Simulation summary

Formula & Symmetry & Method & Result \\
\hline
zinc monoantimonide & Imm2, No. 44 & r²SCAN+rVV10 & Zn–Sb nearest-neighbor distance 2.61 Å \\
BaCuPuSe$_3$ & Cmcm, No. 63 & r²SCAN+rVV10 & Cu–Se nearest-neighbor distance 2.45 Å; Pu–Se nearest-neighbor distance 2.86 Å; Ba–Se nearest-neighbor distance 3.24 Å \\
C$_2$H$_6$Br$_3$InSe & Pnma, No. 62 & r²SCAN+rVV10 & C–H nearest-neighbor distance 1.09 Å; C–Se nearest-neighbor distance 1.95 Å; In–Br nearest-neighbor distance 2.51 Å \\
MgHg$_2$CdTe$_4$ & I$\bar{4}$2m, No. 121 & r²SCAN+rVV10 & Mg–Te nearest-neighbor distance 2.78 Å; Cd–Te nearest-neighbor distance 2.82 Å; Hg–Te nearest-neighbor distance 2.83 Å \\
TiMn$_2$Pt$_3$ & Cmmm, No. 65 & r2SCAN & Mn–Pt nearest-neighbor distance 2.72 Å; Ti–Pt nearest-neighbor distance 2.72 Å \\
Hg(BF$_4$)Cl & C2/m, No. 12 & r²SCAN+rVV10 & B–F nearest-neighbor distance 1.39 Å; Hg–F nearest-neighbor distance 2.23 Å; Hg–Cl nearest-neighbor distance 2.37 Å \\
Nb$_2$Co$_2$GaSb & I$\bar{4}$2d, No. 122 & r2SCAN & Nb–Co nearest-neighbor distance 2.46 Å; Co–Ga nearest-neighbor distance 2.51 Å; Co–Sb nearest-neighbor distance 2.52 Å \\
Cs$_2$VAt$_5$ & Fmm2, No. 42 & r²SCAN+rVV10 & V–At nearest-neighbor distance 2.66 Å; Cs–At nearest-neighbor distance 3.97 Å \\